Compound & Functional & Remark & Result \\
\hline
rhombohedral LiCoO2(10-14) deposited on cubic Si(110), fit 3 & r²SCAN+rVV10 with HSE06 band edges & - & VBM of LiCoO$_2$ relative to Si -1.72 eV; CBM of LiCoO$_2$ relative to Si 1.42 eV \\
P-6m2 TaN(10-10) on Fm-3m Pt(111) & r²SCAN+rVV10 & - & work per unit area to separate the interface into two free surfaces 2.36 J/m²; shortest distance across the interface 2.06 Å; work function of TaN minus that of Pt -0.283 eV \\
single-layer α-In$_2$Se$_3$ (octahedral In down)/TaC(100) interface & r²SCAN+rVV10 with HSE06 band edges & the sheet didn't stay whole; this method failed a lab check: a barrier's change between two contacts, against spectra & E$_c$ − E$_F$ at the interface -0.452 eV; E$_F$ − E$_v$ at the interface 1.99 eV \\
apatite Ca$_5$P$_3$O$_{12}$F(0001) covered by trigonal SnS$_2$(0001) & r²SCAN+rVV10 & - & work per unit area to separate the interface into two free surfaces 0.293 J/m²; shortest distance across the interface 3.04 Å; dipole potential step across the interface 0.0433 eV \\
Au(111)/C-terminated WC(0001) interface & r²SCAN+rVV10 & - & reversible work per unit area to separate the interface into two free surfaces 2.36 J/m²; work of adhesion (capped at twice the metal surface energy) 2.36 J/m²; wetting angle θ 22.4 deg; interface distance d$_{int}$ 2.08 Å \\
Fm-3m PbS(100) on P21/c TlAsS2(001) & r²SCAN+rVV10 & - & work per unit area to separate the interface into two free surfaces 0.456 J/m²; shortest distance across the interface 3.11 Å; dipole potential step across the interface 0.197 eV \\
V-phase Sc$_2$AlSi$_2$ & r2SCAN & - & volume 17.3 Å3/atom \\
single-layer PtS$_2$/As(0001) interface & r²SCAN+rVV10 & - & unrelaxed work of adhesion 0.262 J/m²; vertical distance between the monolayer and the surface 3.29 Å; contact work function 4.26 eV; change in E$_{vac}$ after adding the 2D layer 0.485 eV \\
a-Al$_{0.6}$Ge$_{0.4}$O$_{1.7}$ in contact with GaN & dielectric-dependent PBE0 & a learned potential made the glass & calculated insulator band gap 6.77 eV \\
tetragonal InGaP$_2$(100) [zincblende (110)] deposited on tetragonal GeO$_2$(110) & r²SCAN+rVV10 with HSE06 band edges & - & VBM of InGaP$_2$ relative to GeO$_2$ 2.09 eV; CBM of InGaP$_2$ relative to GeO$_2$ 0.117 eV \\
cubic ZrC(100) covered by bct In(001) & r²SCAN+rVV10 & - & work per unit area to separate the interface into two free surfaces 1.55 J/m²; shortest distance across the interface 2.30 Å; work function of In minus that of ZrC -0.0530 eV \\
P-3m1 Er2O2Se(0001) on P42/nmc HgI2(001) & r²SCAN+rVV10 with HSE06 band edges & 4f levels left out & VBM of Er$_2$O$_2$Se relative to HgI$_2$ 1.42 eV; CBM of Er$_2$O$_2$Se relative to HgI$_2$ 2.62 eV \\
Ta on InGaAs$_2$(110) & r2SCAN & - & interface energy 0.187 J/m² \\
cubic ZrN(100) covered by fcc Cu(100) & r²SCAN+rVV10 & - & work per unit area to separate the interface into two free surfaces 2.18 J/m²; shortest distance across the interface 2.14 Å; work function of Cu minus that of ZrN 2.51 eV \\
tetragonal BaSrTi$_2$O$_6$(100) [perovskite (110)] covered by orthorhombic Sr$_2$Ta$_2$O$_7$(010) & r²SCAN+rVV10 & - & work per unit area to separate the interface into two free surfaces 0.949 J/m²; shortest distance across the interface 2.40 Å; dipole potential step across the interface -0.848 eV \\
1L-HfSSe/1L-ZrSe$_2$ & r²SCAN+rVV10 with HSE06 band edges & - & CBM of HfSSe relative to ZrSe$_2$ 0.116 eV \\